Calculated properties

Li$_4$FeNbTe$_2$O$_{12}$ (space group P1) was studied in r2SCAN+U, where its shortest Te–O distance equals 1.88 Å, its shortest Li–O distance equals 1.91 Å, its shortest Nb–O distance equals 1.93 Å and its shortest Fe–O distance equals 1.95 Å. Cu$_3$O$_2$(AsO$_4$) (space group Cmc2$_1$) was studied in r2SCAN meta-GGA, where its shortest As–O distance equals 1.68 Å and its shortest Cu–O distance equals 1.82 Å. RhCuB (space group Fdd2) was studied in r2SCAN meta-GGA, where its shortest Rh–B distance equals 2.03 Å and its shortest Cu–B distance equals 2.16 Å. Within r2SCAN+rVV10, C7H8CuIN2O2 (space group P-1) is found to have a shortest Cu–I distance of 2.60 Å. NdRh3C (space group Pm-3m) was studied in r2SCAN meta-GGA, where its shortest Rh–C distance equals 2.10 Å and its shortest Nd–Rh distance equals 2.97 Å. ScHfRu$_2$ (space group Fm$\bar{3}$m) was studied in r2SCAN meta-GGA, where its shortest Hf–Ru distance equals 2.78 Å and its shortest Sc–Ru distance equals 2.78 Å. Zr6RuRh5 (space group Cmmm) was studied in r2SCAN meta-GGA, where its shortest Zr–Rh distance equals 2.77 Å and its shortest Zr–Ru distance equals 2.83 Å. Ti$_3$CoPt (space group P2$_1$/m) was studied in r2SCAN meta-GGA, where its shortest Ti–Co distance equals 2.42 Å and its shortest Ti–Pt distance equals 2.63 Å. Within r2SCAN meta-GGA, TaCo2B4 (space group Immm) is found to have a shortest B–B bond length of 1.79 Å, a shortest Co–B distance of 2.00 Å and a shortest Ta–B distance of 2.37 Å. Within r2SCAN meta-GGA, Y$_2$InSbO$_7$ (space group Imma) is found to have a shortest Sb–O distance of 1.97 Å, a shortest In–O distance of 2.13 Å and a shortest Y–O distance of 2.21 Å. Na$_2$SrGeS$_4$ (space group R3c) was studied in r2SCAN meta-GGA, where its shortest Ge–S distance equals 2.21 Å, its shortest Na–S distance equals 2.80 Å and its shortest Sr–S distance equals 3.00 Å. Na2YNpSe4 (space group P2/m) was studied in r2SCAN+rVV10, where its shortest Y–Se distance equals 2.87 Å, its shortest Np–Se distance equals 2.93 Å and its shortest Na–Se distance equals 2.99 Å.